Simulation summary

Calculations on InAlB₂N₄ (I4̄2m) with B1WC yield a computed minimum vertical band gap of 4.132 eV.